Sc6Hf2N7 [P-3m1, trigonal]
functional: DFT (r2SCAN)
ΔEf: -2.02 eV/atom

WGeSi [I4mm, tetragonal]
functional: DFT (r2SCAN)
ΔEf: -0.06 eV/atom

Rb2Zn3O4 [C2/c, monoclinic]
functional: DFT (r2SCAN)
ΔEf: -1.56 eV/atom

Mn5Ge2Si [Cmcm, orthorhombic]
functional: DFT (r2SCAN)
ΔEf: -0.25 eV/atom